crystal, case, theory, remark, instantaneous slab kinetic energy (t = 515.3 fs) [eV]
bare monoclinic HfO2(-111), "one impact of a neutral 25 eV Cl atom, incident along the normal, aimed at a point 0.1 Å from the highest Hf atom, on a line that passes 1.69 Å from O at the top and 0.10 Å from Hf 0.9 Å below the top, slab at 0 K, depths below the host's highest atom, negative above it", r2SCAN molecular dynamics, "the total energy wasn't well conserved; one trajectory, not a mean", 4.80